First-principles data

We ran r²SCAN+D3(BJ) on Cd3Zn3S5Se in P3m1 and found that its mean electronic relative permittivity is 5.636 and its long-wavelength refractive index (mean over directions) is 2.374.
We ran r²SCAN+D3(BJ)-ATM on Ag2SbAlTe4 in I-4 (remark: doubtful) and found that its mean electronic relative permittivity is 10.74 and its long-wavelength refractive index (mean over directions) is 3.277.
We ran DFT (PBEsol) on triclinic CaIn2PbI3Br3 in #1 and found that its mean electronic relative permittivity is 5.040 and its long-wavelength refractive index (mean over directions) is 2.245.
When CsYHgBr6 in P312 (at 1 GPa) is calculated with DFT (r2SCAN), the mean electronic relative permittivity is 3.292, the long-wavelength refractive index (mean over directions) is 1.815 and the birefringence (extraordinary less ordinary index) is -0.126.